We ran r2SCAN+rVV10//rev-vdW-DF2 on the reaction Mo(CH2CHCH2)* + O* → Mo(CH2CHCH)* + OH* on the Mo(110) surface (remark: this method puts whole depositions too far uphill) and found that its reaction energy at infinite separation of the adsorbed species is 0.88 eV.
We ran ωB97X-D3(BJ) on gaseous AsF2Cl (name: chlorodifluoroarsine) and found that its Hirshfeld charge on As is 0.50 e, its Hirshfeld charge on each F atom is -0.19 e and its Hirshfeld charge on Cl is -0.12 e.